First-principles data

1. gaseous Fe(acnac)2, acnac: 4-methylamino-3-penten-2-onato: PBE0-D3(BJ) r(Fe-N) between the central atom and the ligand 2.015 Å, r(Fe-O) between the central atom and the ligand 1.933 Å, IAO charge on the central Fe 1.35 e, net Bader charge on the Fe center 1.44 e
2. gaseous Fe(NO)⁻, triplet, anion of: nitrosyliron: ωB97X-D3(BJ) Fe–N separation 1.809 Å
3. gaseous Fe(guan)2, guan: N,N'-diisopropyl-2-dimethylamidoguanidinato: PBE0-D3(BJ) r(Fe-N) between the central atom and the ligand 2.041 Å, IAO charge on the central Fe 1.21 e, net Bader charge on the Fe center 1.28 e